Task: estimate the MS-B86bl result for Sr3Ga (#123).
Answer: density of states within about 0.2 eV of the Fermi level 0.878 states/eV per atom and mean Fermi velocity 3.689 10⁵ m/s

Task: estimate the r2SCAN result for K3Li2Nb5O15 (P4/mbm) (+1.5% biaxial strain in the (110) plane).
Answer: hole mass (harmonic mean over directions) 1.987 m_e, energy relative to the unstrained cell 6.724 meV/atom and mean in-plane stress, positive in tension 5.489 GPa

Q: What does LDA give for WRu6Ti5 (Cmmm)?
A: The volume is 14 Å³ per atom.

Q: What does r2SCAN give for TaMo2Te6 (#12)?
A: The density of states within about 0.2 eV of the Fermi level is 0.303 states/eV per atom.

Task: estimate the WC result for Ti3AuIn2 (#123) (biaxial ε_∥ = -3%, (001) plane).
Answer: density of states within about 0.2 eV of the Fermi level 1.016 states/eV per atom

Task: estimate the r2SCAN result for In2Se (P-3m1) (remark: doubtful: it includes the strain energy of another functional's geometry).
Answer: energy relative to the Pnnm structure -65.53 meV/atom

Q: What does r2SCAN give for Co3Ga (Pm-3m)?
A: The density of states within about 0.2 eV of the Fermi level is 1.116 states/eV per atom, the mean Fermi velocity is 2.542 10⁵ m/s, the spin polarisation near the Fermi level is -68.27 % and the largest spin moment on one atom is 1.640 μB.

Task: estimate the r2SCAN+SOC result for BaZn2Si (#160).
Answer: density of states within about 0.2 eV of the Fermi level 0.438 states/eV per atom and mean Fermi velocity 4.004 10⁵ m/s

Q: What does rMGGAC give for In2CS (#115)?
A: The electron effective mass is 0.27 electron masses.

Q: What does LDA give for PtAuAg10 (#8) (+0.8% strain applied along the [010] axis)?
A: The calculated band gap is 0.0 eV.

Task: estimate the r2SCAN result for MgCu3S2Se2 (#160).
Answer: density of states within about 0.2 eV of the Fermi level 0.688 states/eV per atom

Task: estimate the rVV10 result for NbPtSTe3 (#156).
Answer: volume 26 Å³ per atom

Q: What does PBEsol give for Mn3Si (#225) (remark: doubtful)?
A: The magnetic moment is 0.3 μB per atom.

Q: What does PBEsol give for Rb2VBr5 (#107) (-1.6% strain applied along the [001] axis)?
A: The spin polarisation near the Fermi level is 100 %, the largest spin moment on one atom is 1.864 μB, the energy relative to the unstrained cell is 0.228 meV/atom and the uniaxial stress, positive in tension is -0.125 GPa.

Q: What does MS-B86bl give for In4Ga2Se5S (#156)?
A: The hole mass (harmonic mean over directions) is 0.308 m_e.

Task: estimate the PBEsol result for CoNi3Ge2Si2 (#6).
Answer: calculated band gap 0.0 eV

Task: estimate the r2SCAN+rVV10 result for Pd2Co3Ni2 (R3m).
Answer: magnetic moment 1.1 μB per atom

Task: estimate the rev-vdW-DF2 result for Zr2TiSe3Te3 (P3m1) (at 3 GPa).
Answer: calculated band gap 0.0 eV

Task: estimate the PBEsol result for Co4Pt5Cu (P4/mmm) (+3% biaxial strain in the (001) plane).
Answer: lattice constant a 2.753 Å, lattice constant c 17.53 Å, density 15.93 g/cm³, mean distance to the nearest neighbour 2.607 Å, shortest distance from Pt to its first shell of neighbours 2.584 Å and longest distance from Pt to its first shell of neighbours 2.753 Å

Q: What does HSE06 give for Fr2NiH4 (I4/mmm) (at 4.5 GPa) (remark: doubtful)?
A: The hole mass (harmonic mean over directions) is 6.813 m_e.

Q: What does HSE06 give for Ru2RhNiAl4 (P4mm)?
A: The shear modulus (Hill average) is 123.3 GPa, the Young's modulus (Hill average) is 308.2 GPa, the elastic constant C11 is 369.9 GPa, the elastic constant C12 is 122.4 GPa, the elastic constant C13 is 119.6 GPa and the elastic constant C33 is 387.0 GPa.

Task: estimate the WC result for NbCu2CoAl2 (#51) (+2% strain applied along the [010] axis).
Answer: density of states within about 0.4 eV of the Fermi level 0.586 states/eV per atom

Task: estimate the PET-OMat-S (machine-learned potential) result for BaAg2AlSe4 (I222).
Answer: volume 27 Å³ per atom

Task: estimate the PET-OMAD-S (machine-learned potential) result for SnCd6S3Se4 (#160).
Answer: shear modulus (Hill average) 29.03 GPa, Young's modulus (Hill average) 76.43 GPa, elastic constant C11 106.6 GPa, elastic constant C12 49.01 GPa, elastic constant C13 53.34 GPa and elastic constant C33 99.11 GPa

Task: estimate the GW (G0W0@PBE) result for LiTaO3 (P4/mbm).
Answer: calculated smallest direct gap 3.946 eV
When LiTaO3 (R3c) is measured, the smallest direct gap is 4.9 eV (298 K).

Task: estimate the r2SCAN result for Ca4SiGe3 (#8).
Answer: density 3.459 g/cm³, mean distance to the nearest neighbour 2.810 Å, lattice constant a 9.110 Å, lattice constant b 7.961 Å, lattice constant c 5.841 Å and β of the conventional cell 113.0 °

Q: What does r2SCAN give for Ti3VO8 (#21)?
A: The volume is 11 Å³ per atom.

Q: What does LDA give for Co2AlCu (#99)?
A: The volume is 11 Å³ per atom.

Q: What does PBEsol give for YbScRh2Te2 (#115)?
A: The formation energy is -1.0 eV per atom.

Q: What does LDA give for CTe2 (#60)?
A: The volume is 31 Å³ per atom.

Task: estimate the PET-OMAD-S (machine-learned potential) result for Hg5STe4 (#44) (biaxial ε_∥ = +2%, (010) plane).
Answer: volume 33 Å³ per atom

Q: What does PBEsol give for Ta4IrZn3 (#47) (same cell size and shape as Hf4IrZn3)?
A: The mean distance to the nearest neighbour is 2.809 Å and the mean distance from the Ta site to its first shell of neighbours is 2.977 Å.